First-principles data

Formula; Method; Remark; Result
N on S's site in free-standing monolayer 1T-ZrS2; r²SCAN+rVV10; -; favoured charge state q for EF in the middle of the gap -1 e
As_Se defect in a free-standing 2H-WSe2 monolayer; HSE06; -; "favoured charge state q for EF in the middle of the gap -1 e; highest accessible stable charge state q 0.00 e; lower limit of the stable charge-state range -1 e"
gold on the nitrogen site in freestanding monolayer h-BN; dielectric-dependent range-separated hybrid r²SCAN; -; "favoured charge state q for EF in the middle of the gap 0.00 e; highest accessible stable charge state q 2 e; lower limit of the stable charge-state range -1 e"
oxygen atom replacing selenium in a free-standing 1T-PtSe2 monolayer; rev-vdW-DF2; -; favoured charge state q for EF in the middle of the gap 0.00 e
H atom at an interstitial site inside a suspended 2H-MoSe2 monolayer; dielectric-dependent range-separated hybrid r²SCAN; -; "favoured charge state q for EF in the middle of the gap 1 e; highest accessible stable charge state q 1 e; lower limit of the stable charge-state range -1 e"
adsorbed Ti adatom on a free-standing pentagonal PdS2 sheet one layer thick; r²SCAN+rVV10; -; favoured charge state q for EF in the middle of the gap 0.00 e
an adatom of H on free-standing monolayer 1T-ZrSe2; HSE06; a charge is only barely stable; "favoured charge state q for EF in the middle of the gap 1 e; highest accessible stable charge state q 1 e; lower limit of the stable charge-state range -1 e"
substitutional Ti on the Mo site next to S vacancy in freestanding 2H-MoS2 monolayer; HSE06; -; "favoured charge state q for EF in the middle of the gap -1 e; highest accessible stable charge state q 0.00 e; lower limit of the stable charge-state range -2 e"
single Pt adatom on a freestanding 1T-SnS2 monolayer; dielectric-dependent range-separated hybrid r²SCAN; -; "favoured charge state q for EF in the middle of the gap 0.00 e; highest accessible stable charge state q 1 e; lower limit of the stable charge-state range 0.00 e"
atomic oxygen adsorbed on suspended monolayer 2H-WS2 subjected to 4% equibiaxial tension; HSE06; -; "favoured charge state q for EF in the middle of the gap 0.00 e; sole stable charge state 0.00 e"
chlorine substituting for sulfur in a free-standing 2H Janus MoSSe single layer; dielectric-dependent range-separated hybrid r²SCAN; -; "favoured charge state q for EF in the middle of the gap 1 e; highest accessible stable charge state q 1 e; lower limit of the stable charge-state range -1 e"
Fe_Mo defect in a free-standing 2H-MoTe2 monolayer; dielectric-dependent range-separated hybrid r²SCAN; -; "favoured charge state q for EF in the middle of the gap 0.00 e; highest accessible stable charge state q 1 e; lower limit of the stable charge-state range -1 e"
adsorbed Au adatom on a free-standing pentagonal PdSe2 sheet one layer thick; HSE06; -; "favoured charge state q for EF in the middle of the gap 0.00 e; highest accessible stable charge state q 1 e; lower limit of the stable charge-state range -1 e"
molybdenum occupying an interior nitrogen site in suspended monolayer MoSi2N4; HSE06; -; "favoured charge state q for EF in the middle of the gap 0.00 e; highest accessible stable charge state q 1 e; lower limit of the stable charge-state range -1 e"
I on S's site in free-standing monolayer 1T-HfS2; r²SCAN+rVV10; -; favoured charge state q for EF in the middle of the gap 1 e
N on Se's site in free-standing monolayer GaSe; dielectric-dependent range-separated hybrid r²SCAN; a charge is only barely stable; "favoured charge state q for EF in the middle of the gap -1 e; highest accessible stable charge state q 1 e; lower limit of the stable charge-state range -1 e"
S_ad on free-standing ML TiS3; dielectric-dependent range-separated hybrid r²SCAN; -; "favoured charge state q for EF in the middle of the gap 0.00 e; highest accessible stable charge state q 1 e; lower limit of the stable charge-state range 0.00 e"
interstitial Ga inside the layer of free-standing monolayer GaS; HSE06; -; "favoured charge state q for EF in the middle of the gap 1 e; highest accessible stable charge state q 1 e; lower limit of the stable charge-state range -1 e"
O_Te defect in a free-standing 2H-WTe2 monolayer; HSE06; -; "favoured charge state q for EF in the middle of the gap 0.00 e; sole stable charge state 0.00 e"
intralayer Pt interstitial in free-standing monolayer 1T-PtS2; r²SCAN+rVV10; a further charge may be stable; favoured charge state q for EF in the middle of the gap 0.00 e
single Al adatom on a freestanding 1T-HfSe2 monolayer; dielectric-dependent range-separated hybrid r²SCAN; -; "favoured charge state q for EF in the middle of the gap 1 e; highest accessible stable charge state q 2 e; lower limit of the stable charge-state range 0.00 e"
a vacancy of S in free-standing monolayer WSSe (Janus 2H); HSE06; -; "favoured charge state q for EF in the middle of the gap 0.00 e; highest accessible stable charge state q 0.00 e; lower limit of the stable charge-state range -1 e"
an adatom of Au on free-standing monolayer antimonene (buckled honeycomb); dielectric-dependent range-separated hybrid r²SCAN; -; "favoured charge state q for EF in the middle of the gap 0.00 e; highest accessible stable charge state q 1 e; lower limit of the stable charge-state range -1 e"